We ran r²SCAN+D3(BJ) on HfZrTaS6 (space group No. 8) and found that its E_form is -1.65 eV atom⁻¹.
We ran PET-MAD-S 1.6 (machine-learned potential) on BeSnPSb (space group Cc) and found that its E_form is -0.13 eV atom⁻¹.
When CeMnCuGe2 (space group I-4m2) is calculated with PBEsol, the E_form is -0.44 eV atom⁻¹.
When Ag5FCl4 (space group No. 139) is calculated with WC, the E_form is -0.60 eV atom⁻¹.
When V3MoC4 (space group No. 139) is calculated with MACE-MPA-0 (machine-learned potential), the E_form is -0.29 eV atom⁻¹.
We ran r²SCAN+D3(BJ)-ATM on C18H10Te4 (space group No. 2) and found that its E_form is 0.15 eV atom⁻¹.
We ran PBEsol on Mn6ZnSnN2 (space group No. 123) and found that its E_form is -0.31 eV atom⁻¹.
We ran PET-OMat-S (machine-learned potential) on Ti2Si2MoC5 (space group No. 156) and found that its E_form is 0.04 eV atom⁻¹.
When La3RuSn (space group No. 221) is calculated with optPBE-vdW, the E_form is -0.48 eV atom⁻¹.
We ran HSE06 on K2NaAg3C6 (space group C2/m) and found that its E_form is 0.36 eV atom⁻¹.
When IrMn2Al3 (space group No. 123) is calculated with WC (remark: doubtful: it includes the strain energy of another functional's geometry), the E_form is -0.45 eV atom⁻¹.
We ran PBEsol on Cs4Li2PBi (space group No. 38) and found that its E_form is -0.41 eV atom⁻¹.